{"formula": "a 5-layer stack of BN in Ab Ca Ac Ca Ac stacking", "case": "sites lettered from the bottom, anions in capitals", "xc": "r²SCAN+rVV10", "remark": "not checked against measurements", "VBM energy at 0.93 of the way from Γ to K, with the vacuum level above the slab set to zero [eV]": -6.087, "contribution of layer 1 from the bottom to the valence band maximum [%]": 1, "contribution of layer 2 from the bottom to the valence band maximum [%]": 11, "contribution of layer 3 from the bottom to the valence band maximum [%]": 27, "contribution of layer 4 from the bottom to the valence band maximum [%]": 37, "contribution of layer 5 from the bottom to the valence band maximum [%]": 24}
{"formula": "5L-WSe2 in the AbA BcB AbA CaC AcA configuration", "case": "stacking listed bottom to top, anions in uppercase", "xc": "DFT-LDA", "remark": "not checked against measurements", "E_VBM − E_vac (top side) [eV]": -4.985, "CB edge position vs. top vacuum level [eV]": -4.052}